First-principles data

DFT (PBEsol) predicts that a (001) slab of TaW2 (about 14 Å thick ({110} on the underlying cubic axes)) has a lattice parameter a of 3.181 angstrom, a lattice parameter b of 4.528 angstrom, an average nearest-neighbor distance of 2.712 angstrom and a thickness between the outermost atoms of 11.18 angstrom.
vdW-DF gives the Si(Ga) defect in SrGaAl2As (space group P3m1) (1 in 6) (remark: doubtful: it includes the strain energy of another functional's geometry) an energy of substitution of -0.15 eV.
DFT-LDA predicts that Ni2In3 (space group P-3m1) has a D(E) averaged from about 0.2 eV below to about 0.2 eV above E_F of 0.338 states/eV per atom.
DFT (PBEsol) predicts that the ordered In0.2Ga0.8As(11-20) surface (space group R3m) (8.1 Å film) has an electron affinity (EA) of 4.01 eV.
DFT (PBEsol) predicts that the In(Zn) defect in ordered Mg0.6Zn0.4O (space group I4/mmm) (25% In) (remark: doubtful) has a M_tot per cell of 0.119 μ_B and a maximum local spin moment of 0.017 μ_B.
PBE+D3(BJ) gives a neutral N vacancy (site 1 of 4) in InAl3N4 (space group P3m1) (32-atom cell) a calculated HOMO-LUMO energy gap ΔE_HL of 0.000 eV.
DFT-LDA gives a (111) slab of Ag (metallic silver) (space group Fm-3m) (21.5 Å film) (remark: doubtful: the differences between the cells may be largely numerical noise or rounding) a D(E) averaged from about 0.2 eV below to about 0.2 eV above E_F of 0.290 states/eV per atom.
DFT (PBEsol) gives the Vac(P)× defect (site 1 of 5) in ordered Ga0.4Al0.6P (space group Cm) (30-atom cell, from the pure elements) an E_f of 3.74 eV.
HSEsol predicts that a (100) slab of BaZnOS (barium zinc oxysulfide) (space group Cmcm) (5.9 Å film) has a calculated minimum direct band gap of 3.223 eV.
DFT (PBEsol) predicts that the Ba(Ca) defect in CaLi2 (space group I4_1/amd) (1 in 8) has a D(E) averaged from about 0.4 eV below to about 0.4 eV above E_F of 0.773 states/eV per atom.
PW91 gives the (11-20) surface of Cd2HgS2Te (space group P3m1) (4.3 Å film) a calculated E_gap of 1.84 eV.
DFT (PBEsol) predicts that InAlO3 (space group R3c) has a Debye characteristic temperature from elastic data of 619.6 K.
revTPSS gives the Mn(V) defect in ZrTi2VC4 (space group Pmmm) (1 in 4) (remark: doubtful: it includes the strain energy of another functional's geometry) an energy of substitution of 1.69 eV.
DFT (PBE) gives the Fe2Ni(0001) surface (space group P-3m1) (12.3 Å film) an average nearest-neighbor distance of 2.407 angstrom, a geometric slab thickness excluding atomic radii of 11.26 angstrom and a smallest interatomic separation of 2.314 angstrom.
DFT (PBEsol) gives the (0001) surface of CoNi2 (space group P-3m1) (12.0 Å film) a magnetic moment per atom of 1.01 μB per atom.
DFT-LDA predicts that a (001) slab of Mo (molybdenum) (about 8 Å thick, with Au for the outermost Mo) has a work function of 5.44 eV.
SevenNet-l3i5+D3(BJ) (machine-learned potential) gives Mg2HgZnSe4 (space group Cm) a bulk elastic modulus of 50 GPa.
DFT-LDA predicts that SrZrTe6 (space group Amm2) (remark: doubtful: it includes the strain energy of another functional's geometry) has a formation energy per atom of -0.72 eV atom⁻¹.
GFN1-xTB (tight binding) predicts that the P(Si) defect (site 6 of 13) in ordered Ge0.1875Si0.8125 (space group Cm) (1 in 26) has a calculated widest DOS gap near the Fermi level E_F of 0.250 eV and a calculated HOMO-LUMO energy gap ΔE_HL of 0.000 eV.
DFT-LDA gives the ordered AlP0.4As0.6(100) surface (space group I-4m2) (7.9 Å film) a calculated E_gap of 1.21 eV.
PW91 gives the C11b niobium disilicide(001) surface (space group I4/mmm) (8.2 Å film) a specific surface energy of 1.62 J m⁻².
PET-MAD-S 1.6 (machine-learned potential) predicts that MgZn3O4 (space group P-43m) has a bulk elastic modulus of 140 GPa.
DFT (PBEsol) predicts that Si2CGe (space group P3m1) has a formation energy per atom of 0.32 eV atom⁻¹.
DFT (PBEsol) predicts that the (11-20) surface of Sr2N (space group R-3m) (5.7 Å film) has a D(E) averaged from about 0.2 eV below to about 0.2 eV above E_F of 0.618 states/eV per atom.
DFT-LDA predicts that the InGaNAs(11-20) surface (space group R3m) (5.7 Å film) has an electron affinity (EA) of 4.91 eV.
r2SCAN meta-GGA predicts that the Bi(Pb) defect (4-fold site) in PbZnSSe (space group P3m1) (1 in 8) (remark: doubtful: the moment doesn't fit the electron count, so bands are partly filled on this k-mesh) has a M_tot per cell of 0.556 μ_B and a maximum local spin moment of 0.064 μ_B.
DFT (PBE) predicts that the Vac(Li)× defect in LiPdGa2 (space group Fm-3m) (32-atom cell, from the pure elements) (remark: doubtful: it includes the strain energy of another functional's geometry) has an E_f of 0.39 eV.
DFT (PBEsol) gives ordered AlAs0.5P0.5 (space group Pmc2_1) a mean atomic volume of 21.6 Å³ per atom.
rev-vdW-DF2 gives the Br(Te) defect (next to 3 W) in TaWTe4 (space group P-6m2) (under -3% of biaxial strain in the (0001) plane, 25% Br) a lattice parameter a of 3.496 angstrom, a c-axis lattice parameter of 13.93 angstrom, an average distance from the impurity site to the 3 nearest atoms of 2.719 angstrom and a relative change in volume per atom of -1.952 %.
MACE-MPA-0 (machine-learned potential) gives NaSr3IrO6 (space group R-3c) a formation energy per atom of -2.23 eV atom⁻¹.
DFT (PBEsol) gives the BeCo2Si(110) surface (space group Fm-3m) (3.8 Å film) a work function of 5.02 eV.
revPBE predicts that the w-boron nitride(10-10) surface (8.9 Å film) (remark: doubtful: it includes the strain energy of another functional's geometry) has a specific surface energy of 1.80 J m⁻².